Simulation summary

Task: estimate the PET-OMAD-S (machine-learned potential) result for KIrSe2 (R-3m, no. 166).
Answer: V/N 22 Å³ per atom

Q: What does HSE12 give for Ti3GaB (Cmcm, no. 63)?
A: The V/N is 15 Å³ per atom.

Q: What does optB86b-vdW give for BaAgIn2Ge (Imm2, no. 44)?
A: The V/N is 26 Å³ per atom.

Q: What does r²SCAN give for YScCuAg (F-43m, no. 216)?
A: The V/N is 21 Å³ per atom.

Q: What does BEEF-vdW give for CuTlO2 (R-3m, no. 166)?
A: The V/N is 16 Å³ per atom.

Task: estimate the r²SCAN result for Mg4ZnCdS6 (C2/m, no. 12) (under 20 GPa).
Answer: V/N 15 Å³ per atom

Q: What does LAK give for KTaP2 (I-42d)?
A: The V/N is 31 Å³ per atom.

Q: What does r²SCAN give for Mg3HfTi2Ir3Al3 (Imm2, no. 44)?
A: The V/N is 15 Å³ per atom.

Q: What does PET-OMat-S+D3(BJ) (machine-learned potential) give for full-Heusler Ba2AuSb (under biaxial strain of +1.5% in the (001) plane)?
A: The V/N is 35 Å³ per atom.

Q: What does r2SCAN+D3(BJ) give for MgVPO2F8 (Cm, no. 8)?
A: The V/N is 13 Å³ per atom.

Task: estimate the HSE result for BaCoCuP2 (I-4m2).
Answer: V/N 19 Å³ per atom

Q: What does MACE-MPA-0 (machine-learned potential) give for LaPbO2Br (I4mm, no. 107) (under biaxial strain of +2% in the (001) plane)?
A: The V/N is 23 Å³ per atom.